We ran r2SCAN ΔSCF on a Ga atom (neighbours O at 1.88, 1.88, 1.89, 1.98 and 2.07 Å; nearest metal In at 3.03 Å) in amorphous In-Ga-Zn oxide (In:Ga:Zn = 4:1:1) (defect-free, quenched sample 1) (remark: not checked against measurements; a learned potential made the glass) and found that its core-level Ga 2p binding-energy shift (relative to its element's mean in the defect-free film) is -0.19 eV.
When the reaction HfCl4 → HfCl3* + Cl* at a full inhibitor layer of trimethylamine (bound by NMe3 → C3H8N* + ½ H2; 3.4 per nm²) on bare W(110) slab (1.48 nm² cell) is calculated with r2SCAN+rVV10 (remark: not checked against measurements; the inhibitors move aside, over an unknown barrier), the reaction energy (from the separated reactants to the adsorbed products) is -1.08 eV.
We ran DFT (r2SCAN) on an O atom (neighbours Zn at 1.99 Å (which has 4 O), In at 2.22 Å (5 O), In at 2.24 Å (6 O), In at 2.24 Å (6 O); 2.52 Å from the defect) with the most spin in its sphere at interstitial H (charge 0; as H on metal; nearest metals Zn at 1.7 Å, Zn at 1.8 Å, In at 2.4 Å, Zn at 3.2 Å and In at 3.3 Å) in amorphous In-Zn mixed oxide with a molar In-to-Zn ratio of 1:1 (remark: a learned potential made the glass; the structure isn't a minimum in HSE06; this form is never the stable one in HSE06) and found that its net s spin on the atom (in its PAW sphere) is 0.004 electrons and its net p spin on the atom (in its PAW sphere) is 0.140 electrons.
When randomly distributed substitutional Al on Li sites in Al3Li (Pm-3m) (5.8 per 100 lattice sites, or 23% of the Li sites) is calculated with DFT (PBEsol), the typical distance from Li to the nearest Li is 3.99 Å, the typical distance from Li to the nearest Al is 2.82 Å and the typical distance from Al to the nearest Al is 2.83 Å.
We ran r2SCAN+rVV10 on single Cr atom on unsupported graphene with a six-carbon hole (one ring) functionalized with H, one per rim atom on all 6 rim atoms (where it lands) (remark: this method missed its lab check) and found that its distance from the sheet's mid-plane is 1.87 Å.
When interstitial O in non-crystalline In-Ga oxide of metal ratio In:Ga = 2:1 (at a site where it rests at charge 0 as a peroxide ion, with O bonded to Ga at 2.07 Å, In at 2.31 Å, In at 2.55 Å, and O bonded to In at 2.14 Å, In at 2.19 Å) is calculated with hybrid DFT (HSE06) (remark: a learned potential made the glass; not checked against measurements, and a related check on crystals missed; a single hole may be bound too weakly; one site in one model), the effective correlation energy U is -1.14 eV.
We ran r2SCAN+rVV10 on the reaction Si-F + HBr → Si-Br + HF of one molecule with one Si-F bond in amorphous silicon oxyfluoride (SiOF) whose F atomic fraction is 7% (represented by Si36F8O68) (at one 1.58 Å bond picked for a low transition state, with the attacked Si bonded to 1 F and 3 O, and the leaving F to 1 Si, with the molecule beside it, before it reacts) (remark: the glass is a bond-switching model) and found that its Bader charge of the attacked Si is 3.28 e, its Bader charge of the leaving F is -0.84 e, its Bader charge of the molecule's Br is -0.13 e and its Bader charge of the transferred H is 0.16 e.
We ran DFT (r2SCAN) on N on O's site in amorphous InGaZnO4 (at an O site originally bonded to Zn at 1.97 Å, In at 2.06 Å, In at 2.20 Å, In at 2.21 Å) (remark: a learned potential made the glass; not checked against measurements, and a related check on crystals missed; the RPA puts such levels lower in energy; one site in one model) and found that its transition level below conduction band (+1/-1) is 1.18 eV.
We ran ωB97M-V//r2SCAN+rVV10 on the reaction H* + H* → H2(g) (recombinative desorption) at the two atoms of one dimer (Ge-H and Ge-H) on chlorine-passivated (2×1) reconstruction of the silicon (001) surface, outside the reaction site (2.36 nm² cell) (remark: r2SCAN+rVV10 missed its lab check on barriers) and found that its activation barrier is 2.59 eV and its reverse barrier (from the adsorbed products) is 1.06 eV.
We ran PBEsol (partly with r2SCAN force constants) + T-matrix and Boltzmann transport on Cl substituting for O (ClO) in c-In2O3 (charge +1, no free-carrier scattering, 1e20 defects/cm³) (remark: the same calculation in r2SCAN missed its lab check on dopants that give free carriers) and found that its lattice thermal conductivity at 300 K (with only the defect's mass change) is 12.8 W/(m K).
When one Cd atom on free-standing monolayer h-BN with a four-atom hole (one N and its three neighbours) (where it lands) is calculated with r2SCAN+rVV10 (remark: this method missed its lab check), the distance from the sheet's mid-plane is 0.02 Å.
We ran harmonic transition-state theory on r2SCAN+rVV10//rev-vdW-DF2 on Mo(CO)3* → Mo(CO)2* + CO* on Mo(111) (remark: the same calculation in rev-vdW-DF2 missed its lab check on barriers) and found that its log10 of the forward rate constant in s⁻¹ (200 °C) is 11.6, its log10 of the forward rate constant in s⁻¹ (300 °C) is 11.5, its log10 of the forward rate constant in s⁻¹ (400 °C) is 11.4 and its log10 of the backward rate constant in s⁻¹ (300 °C, per site at unit coverages) is 11.6.